{"compound": "clean α-Al2O3(0001) surface", "system": "surface Al atom (bonded to 3 O, and to F of the adsorbate; 0.6 Å above the adsorbate-free surface's top heavy atom) beside intact adsorbed MoF6, adsorbed at a surface density of 0.73 × 10¹⁴ per cm²", "method": "r2SCAN ΔSCF on r2SCAN+rVV10 geometries", "remark": "its lab check passed, but had no case like this; partly dissociated, with a bond stretched by over 18%; at best metastable, as a reacted form is lower; a bond of the surface opens", "Al 2p3/2 binding energy shift relative to the substrate peak [eV]": 0.80, "ΔBE_initial(Al 2p3/2) vs. substrate peak [eV]": 0.34, "final-state term of ΔE_B(Al 2p3/2) relative to the substrate peak [eV]": 0.46}
{"compound": "NH2- and NH-covered beta-phase Si3N4(0001) (6.0 and 6.0 per nm², respectively)", "system": "Al atom (in CH5AlN; bonded to N and C, and to 3 N of the surface) of the adsorbed product of the step N-AlMe2* + NH3 → N-AlMe(NH2)* + CH4 (earlier: AlMe3 monomer binds at N-H and loses Me as CH4), adsorbed at a surface density of 0.67 × 10¹⁴ per cm²", "method": "HSE06 ΔSCF on r2SCAN+rVV10 geometries", "remark": "not checked against measurements; the product may have lower forms", "Al 2p3/2 binding energy shift relative to Al bonded to 3 C in gas-phase trimethylaluminum [eV]": -2.32}
{"compound": "low-cristobalite SiO2 (101) facet carrying trimethylsilyloxy groups at 2.4/nm² and OH at 2.4/nm²", "system": "Al atom (bonded to 2 C and Cl, and to O of the surface) of intact adsorbed AlMe2Cl, adsorbed at a surface density of 0.61 × 10¹⁴ per cm²", "method": "PBEsol ΔSCF on r2SCAN+rVV10 geometries", "remark": "not checked against measurements; one of several forms of this termination", "Al 2p3/2 photoelectron binding-energy shift ΔE_b, taking Al bonded to 2 C and Cl in gaseous AlCl(CH3)2 as zero [eV]": -2.16}
{"compound": "AlN(10-10) with one NH2 on each surface Al atom and one H on each surface N atom", "system": "Al atom (in C2H6Al; bonded to 2 C, and to 2 N of the surface) of the adsorbed product of the step N-H* + AlMe3 → N-AlMe2* + CH4, adsorbed at a surface density of 1.08 × 10¹⁴ per cm²", "method": "HSE06 ΔSCF on r2SCAN+rVV10 geometries", "remark": "its lab check passed, but had no case like this; the product may have lower forms", "Al 2p3/2 binding energy shift relative to the substrate peak [eV]": -0.24}
{"compound": "adsorbate-free Ir(111)", "system": "Al atom (in AlCl2; bonded to 2 Cl, and to 3 Ir of the surface) of the adsorbed product of the step AlCl3 → AlCl2* + Cl*, adsorbed at a surface density of 0.98 × 10¹⁴ per cm²", "method": "PBEsol ΔSCF on r2SCAN+rVV10 geometries", "remark": "not checked against measurements; the product may have lower forms", "aluminum 2p3/2 core-electron binding energy shift (ΔCEBE) from Al bonded to 3 Cl in gaseous AlCl3, after addition of the work function of the surface without adsorbate [eV]": -3.75}
{"compound": "bare amorphous InGaZnO4", "system": "Al atom (bonded to 3 Cl, and to 2 O of the surface) of intact adsorbed AlCl3, coverage 0.86 per nm²", "method": "HSE06 ΔSCF on r2SCAN+rVV10 geometries", "remark": "not checked against measurements; one small patch, and a learned potential made the glass", "Al 2p3/2 XPS peak shift in binding energy, referenced to Al with 3 bonded Cl neighbours in AlCl3 vapour [eV]": -1.91}
{"compound": "clean (110)-oriented NiAl surface", "system": "surface Al atom (bonded to 6 Ni and 2 Al, and to N of the adsorbate; 0.2 Å above the adsorbate-free surface's top heavy atom) beside intact adsorbed NH3, adsorbed at a surface density of 1.08 × 10¹⁴ per cm²", "method": "r2SCAN ΔSCF on r2SCAN+rVV10 geometries", "remark": "its lab check passed, but had no case like this", "Al 2p3/2 binding energy shift relative to the substrate peak [eV]": 0.37, "ΔBE_initial(Al 2p3/2) vs. substrate peak [eV]": 0.45, "final-state term of ΔE_B(Al 2p3/2) relative to the substrate peak [eV]": -0.08}
{"compound": "gaseous isopropoxodimethylaluminium (AlMe2(OiPr))", "system": "Al atom (bonded to O and 2 C), gas phase, single molecule", "method": "HSE06 ΔSCF on r2SCAN+rVV10 geometries", "remark": "its lab check passed, but lacked some of these elements", "Al 2p3/2 XPS peak shift in binding energy, referenced to Al with 3 bonded Cl neighbours in AlCl3 vapour [eV]": -3.21}
{"compound": "bare CoSi2(111), ending in a Si-Co-Si trilayer", "system": "Al atom (bonded to O and 2 C, and to Co of the surface) of intact adsorbed AlMe2(OiPr), coverage 0.91 per nm²", "method": "RPBE ΔSCF on r2SCAN+rVV10 geometries", "remark": "not checked against measurements; at best metastable, as a reacted form is lower", "core-level Al 2p3/2 binding-energy shift (relative to Al bonded to O and 2 C in gaseous AlMe2(OiPr), after adding the adsorbate-free surface's work function) [eV]": -1.74}
{"compound": "bare RuAl(110)", "system": "surface Al atom (bonded to 6 Ru and 2 Al, and to N and Si of the adsorbate; 0.2 Å above the adsorbate-free surface's top heavy atom) beside reacted SiH2(NMe2)2 (split into C4H12N2Si (on Al and Ru) and 2 × H (on Ru)), coverage 1.00 per nm²", "method": "r2SCAN ΔSCF on r2SCAN+rVV10 geometries", "remark": "its lab check passed, but had no case like this; other products may be lower", "Al 2p3/2 binding energy shift relative to the substrate peak [eV]": 0.64, "ΔBE_initial(Al 2p3/2) vs. substrate peak [eV]": 0.71, "final-state term of ΔE_B(Al 2p3/2) relative to the substrate peak [eV]": -0.07}
{"compound": "Ru(0001), with a quarter layer of O in hcp hollows (2×2)", "system": "Al atom (bonded to O and 2 C, and to O of the surface) of intact adsorbed AlMe2(OiPr), coverage 0.99 per nm²", "method": "r2SCAN ΔSCF on r2SCAN+rVV10 geometries", "remark": "not checked against measurements", "core-level Al 2p3/2 binding-energy shift (relative to Al bonded to O and 2 C in gaseous AlMe2(OiPr), after adding the adsorbate-free surface's work function) [eV]": -1.64, "initial-state part of the Al 2p3/2 shift (relative to Al bonded to O and 2 C in gaseous AlMe2(OiPr), after adding the adsorbate-free surface's work function) [eV]": 0.35, "final-state (screening) part of the Al 2p3/2 shift (relative to Al bonded to O and 2 C in gaseous AlMe2(OiPr), after adding the adsorbate-free surface's work function) [eV]": -1.99}
{"compound": "adsorbate-free W(110)", "system": "Al atom (in C2H6Al; bonded to 2 C, and to 4 W of the surface) of the adsorbed product of the step AlMe3 → AlMe2* + Me*, adsorbed at a surface density of 0.88 × 10¹⁴ per cm²", "method": "PBEsol ΔSCF on r2SCAN+rVV10 geometries", "remark": "not checked against measurements; the product may have lower forms", "core-level Al 2p3/2 binding-energy shift (relative to Al bonded to 3 C in gaseous AlMe3, after adding the adsorbate-free surface's work function) [eV]": -2.15}